DFT results

Q: What does ωB97X-D3(BJ) give for gaseous C2F5COF⁻ (doublet, anion of: pentafluoropropionyl fluoride)?
A: The shortest C–F bond distance is 1.337 angstrom, the longest bonded C–F distance is 1.454 angstrom, the shortest C–C bond is 1.519 angstrom, the longest bond distance R(C–C) is 1.553 angstrom and the length of the C–O bond is 1.244 angstrom.

Q: What does RPBE + transition-state theory with r2SCAN vibrations give for NiAl (Pm-3m) (ideal stoichiometry) (remark: the same calculation in r2SCAN missed its lab check on diffusion in compounds; a lower path may exist)?
A: The diffusion activation energy Q of Al for net transport, not tracer diffusion, at 300 °C is 2.86 eV, the log10 of the mass-transport (non-tracer) diffusion coefficient of Al in cm²/s at 100 °C is -39.6, the log10 of the mass-transport (non-tracer) diffusion coefficient of Al in cm²/s at 300 °C is -26.1 and the log10 of the mass-transport (non-tracer) diffusion coefficient of Al in cm²/s at 400 °C is -22.4.

Q: What does DFT (r2SCAN) give for H at an interstitial site in Nb$_2$N (P-31m) (lowest-energy site, H coordinated by 6 Nb and 2 N)?
A: The net Bader charge of hydrogen is -0.63 e and the hydrogen atomic volume V from Bader partitioning is 4.8 Å3.

Q: What does r2SCAN-D4//ωB97X-D3(BJ) give for the gas-phase dissociation nPr → C2H5 + CH2 (parent molecule: propyl radical) (remark: not checked against measurements)?
A: The bond dissociation energy (BDE) at 0 K is 3.93 eV.

Q: What does B2GP-PLYP-D3(BJ)//ωB97X-D3(BJ) give for the gas-phase dissociation GeOCl2 → GeCl2 + O (remark: not checked against measurements)?
A: The bond dissociation energy (BDE) at 0 K is 3.34 eV.

Task: estimate the B3LYP-D4/C-PCM with no outer waters result for the [Cu(C$_6$H$_5$N$_3$)(H$_2$O)$_2$]⁺ cation in water (distorted T-shaped, singlet, ligand bound by 1 ring N, protonated at ring N; ligand, in any protonation state: benzotriazole).
Answer: distance from the Cu center to the ligand's coordinated ring nitrogen 1.912 angstrom, distance from Cu to the nearest coordinated water oxygen 1.984 angstrom and Cu–H2O bond length (max) 2.258 angstrom

Task: estimate the HSE06 on r2SCAN geometries result for an O atom (bonded to 3 In; 3.77 Å from the defect) at an O vacancy (charge 0; the missing O was bonded to 2 In and 1 Zn; nearest metals Zn at 1.7 Å, In at 1.7 Å, In at 2.1 Å, In at 3.2 Å and In at 3.4 Å) in amorphous InZnO_x (In/Zn = 1/1) (remark: such values missed their lab check; a learned potential made the glass).
Answer: C_Q (e²qQ/h) of ¹⁷O 5.67 MHz

Q: What does r2SCAN+rVV10 give for the reaction Si-H* + AlMe2(OiPr) → Si-AlMe(OiPr)* + CH4 (ligand exchange on a hydrogen-ended surface) on Si(100)-(2×1), with one H on each dimer atom (1.18 nm² cell) (remark: not checked against measurements)?
A: The activation energy from the adsorbed state is 1.08 eV, the transition-state energy relative to the separated reactants is 0.53 eV, the reverse reaction barrier relative to the adsorbed product state is 1.52 eV and the overall energy barrier including desorption (largest rise from any state to a later one) is 1.08 eV.

Q: What does PBEsol + Boltzmann transport with a constant mean free path give for SrAu$_3$Ge (P4/nmm) (r2SCAN-relaxed structure) (remark: the same calculation in r2SCAN missed its lab check)?
A: The ordinary Hall coefficient for B ∥ a and ω$_{cτ}$ ≪ 1 at 295 K (R$_H$ < 0 for electrons) is -3.40 ×10⁻¹⁰ m³/C, the R$_H$ (ordinary, B → 0, B ∥ c, T = 295 K, negative if electron-like) is -2.06 ×10⁻¹⁰ m³/C and the ordinary R$_H$ at 295 K (low-field limit, directional average, negative if electron-like) is -2.95 ×10⁻¹⁰ m³/C.

Task: estimate the DFT-PBEsol result for a single Co adatom on 1 ML pseudomorphic Co/Cu(111) (remark: not checked against measurements; the added element's arrangement is assumed).
Answer: minimum activation energy for surface diffusion by hopping 0.127 eV

Task: estimate the DFT (r2SCAN) result for an O atom (neighbours Ga at 1.82 Å (which has 4 O), Zn at 1.92 Å (4 O), Zn at 1.99 Å (4 O); 2.47 Å from the defect) at interstitial H (charge -1; as H on metal; nearest metals Zn at 1.7 Å, In at 2.0 Å, Ga at 2.4 Å, Zn at 3.0 Å and Ga at 3.1 Å) in amorphous InGaZnO4 (cooled at 3 K/ps) (remark: not checked against measurements; a learned potential made the glass; usually not the lowest form at this charge; without the cell's charged background, about 0.2 eV higher per unit of positive charge; with the core hole its sign may differ).
Answer: O 1s XPS binding energy shift (initial-state approximation) referenced to the mean of all O sites in the defect-free film -0.49 eV and O 1s binding energy shift in the initial-state approximation, relative to the same atom without the defect -0.84 eV

Q: What does scalar-relativistic r2SCAN give for the potassium–rhenium neutral-atom pair in isolation (lowest-lying electronic state obtained)?
A: The HOMO energy at 0.3 Å is -5.83 eV, the HOMO energy at 0.35 Å is -6.70 eV, the HOMO energy at 0.4 Å is -6.46 eV, the HOMO energy at 0.45 Å is -6.43 eV, the HOMO energy at 0.5 Å is -6.54 eV and the HOMO energy at 0.6 Å is -6.57 eV.